bare Ru(0001), reaction [C6H17N2Si]* + RuCp2 → C5H5* + [C6H17N2Si]Ru(C5H5)* (RuCp2 = bis(cyclopentadienyl)ruthenium) at a full inhibitor layer of bis(dimethylamino)dimethylsilane (bound by SiMe2(NMe2)2 → SiC6H17N2* + ½ H2; 1.9 per nm²), less one molecule per cell,, 1.57 nm² cell | rev-vdW-DF2//r²SCAN+rVV10 (remark: not checked against measurements) | final-state energy with products adsorbed, relative to reactants at infinite separation: 0.23 eV
the reaction Mo(C6H6)2* → Mo(C6H6)* + C6H6* on Mo(321) | rev-vdW-DF2 (remark: this method puts whole depositions too far uphill) | energy of reaction with all species adsorbed separately: -1.21 eV